Calculated properties

Compound; Symmetry; Case; Method; Remark; Result; observed
K3NbO3(O2); Pnma, orthorhombic; (210) surface; DFT-r2SCAN; -; E_surf 0.38 J m⁻²; -
TiAu12; Im-3, cubic; -; DFT-r2SCAN; -; formation energy per atom -0.08 eV/atom; -
Hf20C16Sb8I; P-3m1, trigonal; -; r²SCAN+rVV10; -; total magnetic moment per atom 0.00 μB per atom; -
α-AgVO3; C2/c, monoclinic; -; r²SCAN+rVV10; -; "crystal density 5.06 g/cc; signed distance to the hull of all other phases (positive above) 24 meV per atom; cohesive energy E_c 5.19 eV/atom"; AgVO3 (orthorhombic): density 5200 kg/m³
Ag3MgAl3S7; R3; -; DFT-r2SCAN; -; "modulus of elasticity in shear 19 GPa; Young's modulus E 53 GPa"; -
Pt4Si; Cmmm, orthorhombic; -; DFT (LDA); -; calculated electronic band gap 0.00 eV; -
TbFeSi; P4/nmm, tetragonal; compare: mixture; DFT-PBEsol; 4f moments left out; PBEsol max. site moment 0.00 μB; -
KHf3Ti6Sn2Bi3; C2/m, monoclinic; -; DFT-r2SCAN; -; calculated electronic band gap 0.00 eV; -
FeScSi2O7; C2; -; r²SCAN+U; -; cell volume per atom 11.1 Å³ per atom; -
Nb3AlSi2Sb3; Pmmn; -; DFT-r2SCAN; -; "crystal density 7.19 g/cc; signed distance to the hull of all other phases (positive above) 43 meV per atom; cohesive energy E_c 4.85 eV/atom; electronic DOS g(E_F) 0.27 per eV per atom"; -
(110)-oriented Lu2Hf2O7 surface; Ama2, orthorhombic; against: InP; band alignment (HSE06, as a correction to r²SCAN); -; "HSE06 CBO vs. InP 2.05 eV; valence-band discontinuity ΔE_v seen by holes from InP (HSE06 hybrid functional) 1.89 eV; lower of the electron and hole barriers from InP (HSE06, most stable facet) 1.89 eV"; -
(310)-oriented Tl4SeCl2 surface; I-42d, tetragonal; -; r²SCAN+rVV10; -; E_surf 0.32 J m⁻²; -
tetragonal LiYO2; I41/amd, tetragonal; -; DFT-r2SCAN; -; calculated smallest valence-to-conduction band separation at the same k-point 5.03 eV; -
Ru3Pt2; R3m, rhombohedral; -; DFT-r2SCAN; -; "crystal density 16.16 g/cc; signed distance to the hull of all other phases (positive above) 21 meV per atom; cohesive energy E_c 6.06 eV/atom; electronic DOS g(E_F) 0.98 per eV per atom"; -
(010)-oriented NaNi17CuIn36Sn5 surface; P1, triclinic; -; RPBE; -; DFT (RPBE) adsorption energy for O* 0.34 eV; -
MgCu2AlSi3AsP8; P-4, tetragonal; -; DFT-r2SCAN; -; electronic dielectric permittivity ε_el (r2SCAN meta-GGA) 11.79; -